Calculated properties

## bare Ru(0001), O atom (bonded to H and C, and to Ru of the surface) of intact adsorbed EtOH, coverage 0.99 per nm²
PBEsol ΔSCF on r2SCAN+rVV10 geometries results
remark: not checked against measurements
core-level O 1s binding-energy shift (relative to O bonded to H and C in gaseous EtOH, after adding the adsorbate-free surface's work function): -0.80 eV

## gas-phase reaction SiH3OCH(CH3)2 → CH3CHCH2 + SiH3OH
transition-state theory on r2SCAN-D4//PBE0-D3(BJ) with Lindemann falloff results
remark: the same calculation in ωB97M-V missed its lab check on main-group rates
lg(k/s⁻¹) at 300 °C in 100 Pa of N₂: -7.2

## bare Mo(110) slab, full inhibitor layer of 1-octanethiol (bound by OctSH → C8H17S* + ½ H2), A = 1.54 nm², θ = 5.9 molecules nm⁻²
optB88-vdW//r2SCAN+rVV10 results
remark: r2SCAN+rVV10 missed its lab check on layers' densities and losses
mean reaction energy, ΔE_rxn, per molecule: -3.09 eV
energy change on re-adsorption of the most loosely bound inhibitor molecule: -3.68 eV

## Si(CH₃)₃(OC(CF₃)(CHC(CF₃)(O)))* on Cu(111)
rev-vdW-DF2 results
remark: this method missed its lab check
adsorption energy, with more negative values meaning stronger binding: -0.79 eV
formation energy w.r.t. CH₄(g), SiH₄(g), H₂O(g), HF(g) and H₂(g): 9.11 eV

## gaseous GeH3(SMe), name: (methanethiolato)germane
ωB97M-V//ωB97X-D3(BJ) results
remark: the ion is at best metastable
germanium 4p content of the orbital containing the added electron in the relaxed negative ion: 37 %
sulfur 3p content of the orbital containing the added electron in the relaxed negative ion: 30 %
germanium 4s content of the orbital containing the added electron in the relaxed negative ion: 15 %
hydrogen 1s content of the orbital containing the added electron in the relaxed negative ion: 13 %
rms radius of the anion orbital holding the extra electron after geometry relaxation: 2.3 Å

## gas-phase dissociative ionization e⁻ + Si(NH2)(OMe)2 → Si(NH2)(OMe) + OCH3⁺ (rearranged) + 2 e⁻
PBE0-D3(BJ)//ωB97X-D3(BJ) results
remark: not checked against measurements
thermochemical threshold at 0 K: 10.11 eV

## monoclinic HfO₂ (P2₁/c, no. 14), mercury substitutional on hafnium (Hg_Hf), total magnetic moment 1 μB for q = -3 and 0 μB for q = -4, metastable configuration at q = -4
HISS results
remark: one charge is never the lowest (negative U); one vibration describes it poorly; such barriers missed their lab check, and real ones can be far lower
classical electron capture barrier at charge -3 from the configuration coordinate diagram: 0.59 eV
activation barrier for capture of an electron at charge -3, Marcus model: 0.15 eV

## YAG (Al₅O₁₂Y₃) (Ia3̄d, no. 230), interstitial molybdenum (Moᵢ)
DD-RSH-CAM results
remark: a lower state may be missing; less sure for a partly filled d or f shell; the host's gap may be too wide; this method missed its lab check
charge-state transition level (1+/2+) referenced to the VBM: 6.08 eV
charge-state transition level (1+/2+) under the CBM: 2.01 eV
charge-state transition level (0/1+) referenced to the VBM: 6.72 eV
donor ionization energy (0/1+): 1.37 eV